Compound  Space group  Case  Theory  Calculated band gap [eV]  experiment
Au1 Cu1 Ni2(1 0 0) surface  I-4m2  5.5-Å-thick slab  DFT-PBEsol  0.00  -
Ga3 Mg1 Pt3  R-3  -  DFT-r2SCAN  0.00  -
Ru1 Ta1 Ti4(0 1 0) surface  C2/m  11.1-Å-thick slab  optB88-vdW  0.00  -
L12 Au3Cu(3 1 1) surface  -  4.8-Å-thick slab  DFT-PBEsol  0.00  bulk Au3Cu (ordered L1_2, Pm-3m): band gap 0 eV (metallic, no gap)
ordered ZnSn0.5Ge0.5N2  Pc  -  DFT-HSE06  2.19  -
Cd3Zn2Se2Te3  Imm2  (100) surface, 8.7 Å film  DFT-HSE06  2.11  -
Ni5In  Cmmm  (100) surface, 5.5 Å film  DFT-PBEsol  0.00  -
Ge1 Mo4 Si2 V1  I4/mcm  -  HSEsol  0.00  -
La1 Rh4 Sn6(0 0 1) surface  I-42m  14.4-Å-thick slab  DFT-PBEsol  0.00  -
Ba1 Ge1 Pd2  R-3m  -  DFT-HSE06  0.00  -
Cu4 Y1 Zn2  I4/mmm  -  N12  0.00  -
Al3 In2 Rh1 Y3(10-10) surface  P-62m  6.2-Å-thick slab  DFT-HSE06  0.00  -
As5 Hf1 La4  I4  -  DFT-HSE06  0.00  -
InGa5N6  C2  -  DFT-r2SCAN  1.57  -
Ca2 F1 P1(0 1 0) surface  Pmmn  10.6-Å-thick slab  DFT-r2SCAN  0.26  -
Ca1 Mn2 O8  P-3m1  -  DFT-PBEsol  1.68  -